When tetragonal Sn3GeSi2 in I-4m2 is calculated with HSE06, the volume per atom is 27.6 Å³ per atom.
When hexagonal IrGa2Al6 in P-62m is calculated with r2SCAN, the volume per atom is 16.4 Å³ per atom.